DFT results

1. reaction H2O* + Cl* → HCl* + OH* on Si-terminated CoSi2(111): harmonic transition-state theory on optB88-vdW//rev-vdW-DF2 (remark: the same calculation in rev-vdW-DF2 missed its lab check on barriers; no saddle was found on the path) common logarithm of the rate constant of the back reaction in s⁻¹ per site, at 300 °C and unit coverages 13.1